Computed values

Within r2SCAN+rVV10, AgInO2(11-20) (R-3m) deposited on Ba2Bi2O5(011) (P21/c) is found to have an interface separation energy of 1.21 J m⁻², a shortest interatomic distance across the interface of 2.11 angstrom and a potential step due to the interface dipole of 1.78 eV.
Within r2SCAN+rVV10, SrO(100) (Fm-3m) deposited on AlInN2(010) (Pmc21) [wurtzite (10-10)] is found to have an interface separation energy of 1.07 J m⁻², a shortest interatomic distance across the interface of 2.24 angstrom and a potential step due to the interface dipole of -2.40 eV.
Within r2SCAN+rVV10, Sb(0001) (R-3m) deposited on KHoS2(10-11) (R-3m) (remark: this method failed a lab check: work of separation) is found to have an interface separation energy of 0.25 J m⁻².
a Pb(111)/NaTaO3(001) stack was studied in r2SCAN+rVV10 (remark: this method failed a lab check: a work of adhesion's change between two substrates), where its work of interfacial separation per unit area equals 0.39 J m⁻², its metal–substrate work of adhesion Wa (not exceeding 2σ_metal) equals 0.39 J m⁻² and its contact angle (CA) equals 99 °.
Zr2InN(10-10) (P63/mmc) deposited on MoP2(010) (Cmc21) was studied in r2SCAN+rVV10, where its interface separation energy equals 1.62 J m⁻², its shortest interatomic distance across the interface equals 2.62 angstrom and its Φ(Zr2InN) − Φ(MoP2) equals -1.10 eV.
Mg3P2(110) (Ia-3) deposited on Bi2O2Se(103) (I4/mmm) was studied in r2SCAN+rVV10, where its interface separation energy equals 1.36 J m⁻², its shortest interatomic distance across the interface equals 1.93 angstrom and its potential step due to the interface dipole equals -0.04 eV.
Within r2SCAN+rVV10, Sb(01-15) (R-3m) deposited on W2C(010) (Pbcn) is found to have an interface separation energy of 2.44 J m⁻², a shortest interatomic distance across the interface of 2.27 angstrom and a Φ(Sb) − Φ(W2C) of -0.58 eV.
La2O2Te(102) (I4/mmm) deposited on La2O2Se(01-11) (P-3m1) was studied in r2SCAN+rVV10, where its interface separation energy equals 0.79 J m⁻², its shortest interatomic distance across the interface equals 2.45 angstrom and its potential step due to the interface dipole equals -0.14 eV.